Calculated properties

Q: What does G0W0@ωB97X-D3(BJ)//ωB97X-D3(BJ) give for gaseous SiMe3(NHSiMe3) (name: hexamethyldisilazane (HMDS))?
A: The negative of the energy of occupied level 1 relative to vacuum, counted from the highest, degenerate levels grouped is 9.1 eV, the negative of the energy of occupied level 2 relative to vacuum, counted from the highest, degenerate levels grouped is 10.8 eV, the negative of the energy of occupied level 3 relative to vacuum, counted from the highest, degenerate levels grouped is 11.5 eV, the negative of the energy of occupied level 4 relative to vacuum, counted from the highest, degenerate levels grouped is 11.9 eV, the negative of the energy of occupied level 5 relative to vacuum, counted from the highest, degenerate levels grouped is 13.5 eV and the negative of the energy of occupied level 6 relative to vacuum, counted from the highest, degenerate levels grouped is 13.8 eV.

Task: estimate the PBEsol ΔSCF on r²SCAN+rVV10 geometries result for an N atom (bonded to 3 C and Al) of intact adsorbed AlH3(NMe3) on Ir(111) with a quarter monolayer of O adsorbed at fcc hollows in a (2×2) pattern (surface coverage 0.98 nm⁻²) (remark: its lab check passed, but had no case like this; at best metastable, as a reacted form is lower).
Answer: N 1s BE (vs. E_F, one-point calibration to experiment) 399.49 eV

Task: estimate the LAK on r²SCAN geometries result for a Ga atom (neighbours O at 1.88, 1.88, 1.92 and 2.03 Å; H at 1.69 Å; nearest metal Ga at 3.01 Å; 1.69 Å from the defect) at an O vacancy holding one H (charge -1; as H on metal; the missing O was bonded to 1 In, 1 Ga and 1 Zn; nearest metals Ga at 1.7 Å, Zn at 1.7 Å, In at 2.4 Å, Ga at 2.6 Å and In at 2.9 Å) in amorphous InGaZnO4 (remark: such values missed their lab check; a learned potential made the glass; it may ionize in a larger cell; metals trap two of the electrons, and in HSE06 such forms are almost never as stable as charge +1).
Answer: ⁷¹Ga quadrupolar coupling constant C_Q -11.3 MHz and η_Q 0.86

Q: What does DFT-r2SCAN give for the titanium-lithium pair (Ti_Ga–Li_Ga) in beta-gallium(III) oxide (space group C2/m) (lowest-energy configuration for each charge state) (remark: the supercell may bias an open shell's anisotropy; not checked against measurements)?
A: The ∂E^f/∂ε_biax, (001) plane, tensile ε > 0, q = +1, E_F = VBM is -130 meV/% and the dE^f/dε under [100] uniaxial tension, charge state +1, E_F = E_V is -79 meV/%.

Task: estimate the DFT-r2SCAN result for an O atom (bonded to 1 In and 2 Ga; 2.57 Å from the defect) at interstitial H (charge -1; as H on metal; nearest metals Zn at 1.6 Å, Ga at 1.9 Å, Ga at 3.0 Å, Ga at 3.1 Å and Ga at 3.2 Å) in amorphous In-Ga-Zn oxide (In:Ga:Zn = 1:2:1) (remark: not checked against measurements; a learned potential made the glass; usually not the lowest form at this charge; without the cell's charged background, about 0.2 eV higher per unit of positive charge; with the core hole its sign may differ).
Answer: O 1s XPS binding energy shift (initial-state approximation) referenced to the mean of all O sites in the defect-free film -0.04 eV and initial-state ΔBE(O 1s) vs. the same atom without the defect -0.25 eV

Task: estimate the harmonic transition-state theory on RPBE//rev-vdW-DF2 result for H atom transfer from adsorbed CH3CH2CH2 to the Si-terminated Mo5Si3(110) surface, leaving CH3CHCH2*.
Answer: log10 k_f(200 °C) in s⁻¹ 1.0, log10 k_f(300 °C) in s⁻¹ 3.1, log10 k_f(400 °C) in s⁻¹ 4.5 and log10 of the reverse rate constant in s⁻¹ at 300 °C, per site at unit coverages -0.8

Q: What does DFT-HSE06 give for the tin-barium pair (Sn_Hf–Ba_Hf) in baddeleyite-type hafnia (charge -1, spin 1/2, about C1 symmetry, nucleus: O with 3 Hf at 2.05 to 2.11 Å, 2.61 Å from the atom with the most spin)?
A: The integrated p spin density inside the atomic PAW sphere is 0.022 electrons.

Task: estimate the rev-vdW-DF2//r²SCAN+rVV10 result for the removal of one surface atom as Ru(g) on Cl-adsorbed Ru(10-10) (θ = 8.7 Cl/nm², initially adsorbate-free surface) (0.92 nm² supercell) (remark: not checked against measurements; an upper bound; r2SCAN+rVV10's magnetism here may be an artefact).
Answer: E_rem, lowest value among the sites found, any ligands sourced from the surface 7.71 eV

Task: estimate the HSE06 ΔSCF on r²SCAN geometries result for the gallium-fluorine pair (Ga_Si–F_C) in 4H-silicon carbide (4H polytype, charge +2, on the Si site with 4 C at 1.89 to 1.90 Å and the C site with 4 Si at 1.89 Å, atom: Ga with 3 C at 1.93 to 1.94 Å and 1 F at 2.36 Å, part of the defect) (remark: such values missed their lab check, which had only other elements).
Answer: Ga 2p binding energy minus that of gallium substituting for silicon in charge state -1 2.20 eV

Task: estimate the r²SCAN+rVV10 result for Au/Pt(111) (single adatom, 3% biaxial compression) (remark: the program warned about an electronic state).
Answer: d_TS(ad–Pt), shortest, lowest-barrier hop 2.67 Å, Δz from the clean surface's topmost atom, at the saddle point of the hop with the lowest activation energy 2.17 Å, Bader charge in the transition state (TS) of the easiest hop 0.05 e and adatom local spin magnetic moment, magnitude, by Hirshfeld analysis at the saddle of the minimum-barrier hop 0.00 μ_B

Task: estimate the optB88-vdW//rev-vdW-DF2 result for atomic Si adsorbed on Si-terminated Mo3Si(110) precovered with 5.9 O per nm² (1.35 nm² cell) (remark: the same calculation in rev-vdW-DF2 missed its lab check on clean surfaces).
Answer: formation energy with SiH4(g) and H2(g) as reference states -0.16 eV and change in E_ads with respect to the pristine surface (positive = less strongly bound) 0.22 eV

Task: estimate the DD-RSH-CAM result for iron in an interstitial position (Fe_i) in PZT 50/50 (Pb2ZrTiO6) (space group R3m) (remark: a lower state may be missing; this method missed its lab check on levels).
Answer: 0–0 transition energy for hole capture starting from charge state +2 2.36 eV, E_rel (h⁺ capture at q = +2) 0.89 eV, average phonon energy ⟨ħω⟩ for hole trapping at a defect of charge +2 64 meV, lower bound on the Huang–Rhys factor S for hole capture in charge state +2 13.9, classical barrier for nonradiative hole capture in charge state +2 0.61 eV and photoluminescence peak energy for radiative recombination of a valence-band hole with the defect in charge state +2 1.47 eV

Q: What does TASK on r²SCAN geometries give for tin-doped InAs (F-43m) with a dopant concentration of 5.6×10²⁰ atoms/cm³ (3.12% of the arsenic replaced) (ordered doping with neutral centers, lattice parameters constrained to undoped r2SCAN+rVV10 values, excluding spin-orbit coupling) (remark: not checked against measurements)?
A: The hole–dopant scattering potential (rms matrix element × cell volume) for states 0.52 Å⁻¹ apart and 0.24 eV from the band edge is 180 eV Å³.

Task: estimate the HSE06-D3(BJ)//r²SCAN+rVV10 result for the etch step (*Si)(*SiH)2Si• + Br2(g) → (*Si)(*SiH)2SiBr + Br(g) (the dangling bond taking Br from Br2) on Si(110) with a monolayer of H (one on each outermost Si atom) (cell area 1.25 nm²) (remark: this method missed its lab check on barriers; no saddle was found; semilocal DFT tends to lower or remove radicals' barriers).
Answer: overall barrier height (greatest energy of any state above any preceding one, desorption steps included) 0.46 eV

Task: estimate the HSE06 ΔSCF on r²SCAN+rVV10 geometries result for an N atom (in C16H41HfN4; bonded to H, 2 C and Hf; donating an H bond to O) of reacted Hf(NEt2)4 (turned into C16H41HfN4 (with H from the slab, on O)) on hydroxylated (-111) face of monoclinic-phase ZrO2 bearing 4.5 bridging OH groups per square nanometer (surface coverage 0.56 nm⁻²) (remark: its lab check passed, but had no case like this; other products may be lower).
Answer: N 1s core-level binding energy (CLBE, from the surface's pre-adsorption vacuum level, aligned to one measured peak) 404.10 eV

Q: What does ωB97X-D3(BJ) give for the reactant complex of the gas-phase ligand exchange Ru(CH3)Cp(CO)2 + Al(CH3)3 → Ru(CH3)2(CO)2 + Al(CH3)2Cp (multiplicity = 1)?
A: The Al–C separation for the bond created by the reaction is 3.18 Å and the Al–C Mayer BO (bond made in the reaction) is 0.04.